DFT results

amorphous multicomponent oxide with In, Ga and Zn cations in a mole ratio of 3:1:1, In atom (bonded to 5 O; to 6 O without the defect; 2.64 Å from the defect) at an O vacancy (charge +2; the missing O was bonded to 3 In; nearest metals In at 2.6 Å, In at 2.6 Å, In at 2.7 Å, In at 3.1 Å and In at 3.5 Å) by HSE06 on r²SCAN geometries (remark: such values missed their lab check, which had only other elements; a learned potential made the glass) => ¹¹⁵In quadrupolar coupling constant C_Q -258 MHz
bare α-Al2O3(0001), C atom (in C4H12NSi; bonded to 3 H and Si; C-Si 1.86 Å) of the adsorbed product of the step SiMe2(NMe2)2 → SiMe2(NMe2)* + NMe2*, coverage 0.73 per nm² by PBEsol ΔSCF on r²SCAN+rVV10 geometries (remark: not checked against measurements; the product may have lower forms) => C 1s core-level binding energy minus that of C bonded to 3 H and one Si in SiMe2(NMe2)2(g) -0.52 eV